compound; symmetry; case; functional; remark; result
NaAuTe(11-20); P6₃/mmc; 4.7 Å film; PBE; -; "mean distance to the nearest neighbour 2.762 Å; distance between the film's outermost nuclei 3.319 Å; shortest distance between two atoms 2.627 Å"
Ti₂CSi(1 0 0); Imm2; 8.8 Å film; LDA; -; density of states within about 0.2 eV of the Fermi level 0.910 states/eV per atom
HfSSe; P3m1; nanosheet, 2 layers; LDA; -; calculated smallest direct gap 1.405 eV
VFeSb; F-43m; (110) surface, 6.1 Å film; PBE; doubtful; magnetic moment 0.0 μB/atom
GaS; R3m; sheet, 1 layer; PET-OMAD-S+D3(BJ) (machine-learned potential); -; cleavage energy 0.4 J/m2
InAlCTe; R3m; (11-20) surface, 3.6 Å film; PBE; -; electron affinity 4.1 eV
MgZn₂O₃(0 1 0); Imm2; 9.7 Å film; PBEsol; -; surface energy 1.1 J/m2
GeTi₂SnO₈; R3m; -; HSE06; doubtful: it includes the strain energy of another functional's geometry; energy of mixing from GeTi3O8 and GeSn3O8 in the R3m structure -8.309 meV/atom
rock-salt NaH; -; -; PBEsol; -; "calculated widest gap near the Fermi level 3.604 eV; calculated gap between filled and empty levels 3.604 eV"
CdZn₅S₄Se₂; Cm; -; PBEsol; -; hole mass (harmonic mean over directions) 0.337 m_e
cubic diamond (C); -; substitutional P atom, 1 in 54; r2SCAN; doubtful: it includes the strain energy of another functional's geometry; substitution energy 6.5 eV
GaTeCl; Pnnm; -; r2SCAN+D3(BJ); -; electron effective mass 0.48 m_e